{"compound": "ZnPt2Sc3", "space_group": "P-3m1", "method": "r²SCAN", "bulk modulus [GPa]": 125}
{"compound": "Hg3Y", "space_group": "P63/mmc", "method": "r²SCAN", "bulk modulus [GPa]": 70}
{"compound": "Bi2TmO4Br", "space_group": "P4/mmm", "method": "r²SCAN", "bulk modulus [GPa]": 77}
{"compound": "NbMnRuSn", "space_group": "F-43m", "method": "r²SCAN", "bulk modulus [GPa]": 173}